Computed values

Calculations on one Ir atom on free-standing pristine monolayer 1H-MoS2, at 2% biaxial tension with rev-vdW-DF2 on r²SCAN+rVV10 geometries (remark: the same calculation in r2SCAN+rVV10 missed its lab check) yield an E$_{bind}$ at the most favourable binding site, free-atom reference, positive when bound of 3.56 eV and an energy at the top of the pass-through barrier, relative to the atom far from the sheet of -1.55 eV.

With r2SCAN meta-GGA, we obtain for a Br$_{\mathrm{O}}$ center in monoclinic hafnium oxide in P2$_1$/c (O site with 3 Hf ligands, mean bond length 2.08 Å, net spin moment 1 μB when the charge is 0 and 0 μB when it is -1) (remark: one charge would lose its carrier to a band; the host also self-traps holes; such values missed their lab check) a spectral width of the emission at T = 0 K (h⁺ capture, initial q = -1) of 0.43 eV.

With r²SCAN+rVV10, we obtain for a 2-atom Mo cluster on monolayer 1T-HfS2 (lowest heaped or upright form) a shortest Mo-Mo bond length in the cluster of 2.12 angstrom, a shortest adsorbate–S(surface) distance of 2.38 angstrom, a Bader net charge on the supported cluster (positive = electron-deficient) of 0.87 e, a Hirshfeld-partitioned net spin moment on the supported cluster of 2.4 μ_B and a cluster adhesion energy referenced to the unrelaxed gas-phase cluster in its supported shape (positive means bound) of 2.66 eV.

With RPBE//r²SCAN+rVV10, we obtain for the etch step *WF3 + *F → WF4(g) (the W is an adatom, and takes F from the terrace) on W(110) with 0.9 F per nm² on its terrace (1.13 nm² cell) (remark: not checked against measurements; a structure isn't fully relaxed) a net reaction energy after product desorption of 3.41 eV and an energy of the desorbed gaseous product relative to its adsorbed state of 3.13 eV.

With HSE06 hybrid DFT, we obtain for interstitial fluorine in amorphous indium gallium zinc oxide (In:Ga:Zn = 5:1:6) (site occupied as fluoride at defect charge -1, F sitting 1.98 and 2.29 Å from two Zn cations and 2.14 Å from one In, electron chemical potential at the CBM, ½F$_2$ reference state) (remark: a learned potential made the glass; not checked against measurements; one site in one model) a charged-state formation energy (q = -1) of -3.41 eV.

With harmonic transition-state theory on rev-vdW-DF2, we obtain for the reaction CH2C* + O* → CHC* + OH* on Pt(111) (remark: this method missed its lab check on barriers) a log10 of the forward rate constant in s⁻¹ at 200 °C, per site at unit coverages of -0.9, a log10 of the forward rate constant in s⁻¹ at 300 °C, per site at unit coverages of 1.6, a log10 of the forward rate constant in s⁻¹ at 400 °C, per site at unit coverages of 3.3 and a log10 of the reverse reaction rate per site in s⁻¹ at unit coverages and 300 °C of 8.4.

Calculations on cubic Laves phase ScNi$_2$ (relaxed using the r2SCAN functional) with r²SCAN + Boltzmann transport with a constant mean free path (remark: this method missed its lab check; the bands' parts of the mean Hall coefficient nearly cancel, so unequal scattering could change even its sign) yield an apparent carrier concentration from the magnitude of the mean Hall coefficient at 295 K of 12.1 ×10²² cm⁻³ and a 295 K Hall mobility per nm of MFP of 0.369 cm² V⁻¹ s⁻¹.

With HSE06 hybrid DFT, we obtain for Pt$_{\mathrm{i}}$ diffusion in bixbyite indium oxide in Ia$\bar{3}$ (path: the lowest for long-range travel, charge +2) (remark: depends on the cell's size; not checked against measurements) an E$_m$ of 1.26 eV, a volume of migration, defined as +∂E$_m$/∂p of 8.5 Å³, a biaxial strain sensitivity of the activation energy for migration, (001) plane, tension positive, signed minimum over orientations of -142 meV/%, a dE_m/dε for in-plane biaxial strain, (001) plane (ε > 0 in tension, max. over orientations) of -30 meV/%, a lowest (signed) strain coefficient of the migration energy among orientations, under uniaxial tension along [110] of -115 meV/% and an upper limit over orientations of the slope of hopping barrier versus tensile strain, uniaxial loading along [110] of 95 meV/%.